Simulation summary

DFT-r2SCAN gives the P-P pair (P_Si–P_Si) in beta-silicon nitride (charge -2, atom: P with 2 N at 1.79 to 1.80 Å and 1 Si at 2.23 Å, part of the defect) a ground-state partial charge on phosphorus from Bader analysis of 0.63 e.
r2SCAN on r2SCAN+rVV10 geometries predicts that a P atom (bonded to 3 H, and to Al of the surface) of intact adsorbed PH3 on bare AlN(10-10) (coverage 1.08 per nm²) has an initial-state Bader charge of P (no core hole) of 1.34 e, a net Bader charge of the core-ionized phosphorus atom, core-hole charge included of 0.13 e and an increase in the adsorbate's Bader electron population with the core hole (an overestimate of the charge transfer) of 0.27.
r2SCAN on r2SCAN+rVV10 geometries predicts that a P atom (bonded to 3 C) of gaseous trimethylphosphine (PMe3) (free molecule) has an initial-state Bader charge of P (no core hole) of 1.51 e and a net Bader charge of the core-ionized phosphorus atom, core-hole charge included of 0.44 e.
r2SCAN on r2SCAN+rVV10 geometries gives a surface P atom (bonded to 3 In; level with the surface's top heavy atom; one of 6 alike) of bare InP (110) substrate an initial-state Bader charge of P (no core hole) of -0.80 e and a net Bader charge of the core-ionized phosphorus atom, core-hole charge included of -0.83 e.
r2SCAN on r2SCAN+rVV10 geometries predicts that a P atom (bonded to 5 F, and to O of the surface) of intact adsorbed PF5 on (101) surface of α-cristobalite SiO2 with a single-silanol density of 4.9 nm⁻² (surface coverage 0.61 nm⁻²) (remark: at best metastable, as a reacted form is lower) has an initial-state Bader charge of P (no core hole) of 3.86 e, a net Bader charge of the core-ionized phosphorus atom, core-hole charge included of 3.67 e and an increase in the adsorbate's Bader electron population with the core hole (an overestimate of the charge transfer) of 0.26.
DFT-r2SCAN predicts that P on C's site next to interstitial F in 4H-SiC (P63mc) (4H polytype, charge 0, on the C site with 4 Si at 1.88 to 1.90 Å, atom: P with 4 Si at 2.10 to 2.18 Å and 1 F at 2.25 Å, part of the defect) has a ground-state partial charge on phosphorus from Bader analysis of -1.94 e.
DFT-r2SCAN gives P solute atom at an Ru lattice site, coherent TB on (10-12), in Ru (ruthenium) (P6_3/mmc) a P Bader charge, tighter site in the fault plane of -0.33 e, a P nearest-neighbour distance at the tighter fault-plane site of 2.466 Å, a Bader charge of P far from the fault of -0.38 e, a distance between P and its closest neighboring atom, far from the fault of 2.6 Å and a relaxation volume Ω_rel in the bulk-like region distant from the fault of -1.3 Å^3.
DFT-r2SCAN gives the P-vacancy pair (P_S–Va_S) in 2H-molybdenum disulphide (2H polytype, at the measured lattice, charge -1, atom: P with 3 Mo at 2.40 to 2.46 Å and 2 S at 3.07 to 3.09 Å, part of the defect) a ground-state partial charge on phosphorus from Bader analysis of -0.44 e.
DFT-r2SCAN gives P trapped at a vacancy of Al in TiAl (P4/mmm) (P next to 8 Ti and 4 Al) (remark: run without spin, though r2SCAN would give the crystal moments) a QTAIM atomic charge q(P) of -1.84 e and a volume of the P atom's Bader basin of 22.9 Å^3.
DFT-r2SCAN predicts that B on Ga's site next to P on N's site in wurtzite GaN (P63mc) (charge 0, atom: P with 1 B at 1.96 Å and 3 Ga at 2.23 Å, part of the defect) has a ground-state partial charge on phosphorus from Bader analysis of -1.06 e.
DFT-r2SCAN gives N on Ge's site next to P on Ge's site in diamond-cubic Ge (Fd-3m) (at the measured lattice, charge 0, atom: P with 3 Ge at 2.36 Å, part of the defect) a ground-state partial charge on phosphorus from Bader analysis of -0.54 e.
DFT-r2SCAN gives a P-on-Ga antisite (P_Ga) in GaP (gallium phosphide) (in the q = +2 charge state) a Bader partial charge q on one phosphorus atom lying 0.0 Å from the defect center of 0.03 e, a mean Bader charge on 4 P atoms at 2.2 Å from the defect centre of -0.50 e and a mean Bader charge on 11 Ga atoms at 3.9 Å from the defect centre of 0.80 e.
r2SCAN on r2SCAN+rVV10 geometries predicts that a P atom (in HP; bonded to H, and to O and 2 Ir of the surface) of reacted PH3 (split into HP (on Ir and O), OH (with O from the slab, with no bond to the surface) and H (on Ir)) on Ir(111) surface with a 1/4 ML (2×2) oxygen overlayer in fcc hollow sites (surface coverage 0.98 nm⁻²) (remark: other products may be lower) has an initial-state Bader charge of P (no core hole) of 1.61 e, a net Bader charge of the core-ionized phosphorus atom, core-hole charge included of 0.72 e and an increase in the adsorbate's Bader electron population with the core hole (an overestimate of the charge transfer) of 1.35.
DFT-r2SCAN predicts that the P-vacancy pair (P_Ge–Va_Si) in zinc-blende SiGe (F-43m) (an ordered alloy, charge +1, atom: P with 3 Si at 2.29 to 2.31 Å, part of the defect) has a ground-state partial charge on phosphorus from Bader analysis of -1.38 e.
r2SCAN on r2SCAN+rVV10 geometries predicts that a P atom (bonded to 3 H, and to Ti of the surface) of intact adsorbed PH3 on bare TiN(100) (coverage 0.86 per nm²) has an initial-state Bader charge of P (no core hole) of 1.41 e, a net Bader charge of the core-ionized phosphorus atom, core-hole charge included of 0.21 e and an increase in the adsorbate's Bader electron population with the core hole (an overestimate of the charge transfer) of 0.84.
DFT-r2SCAN predicts that cleavage through a sheet of P on Si sites in the (100) plane of Si (Fd-3m) (1.69 P per nm² or 1 per 4 primitive cells of the plane, neutral cell, cut between atomic planes 1.36 Å apart, with P on the relaxed surface after cleaving) has a QTAIM atomic charge q(P) of -1.24 e, a shortest P-Si interatomic distance of 2.297 Å, a z(P) − z(topmost host atom) of -0.09 Å and a P site moment, m(P) of 0.01 μ_B.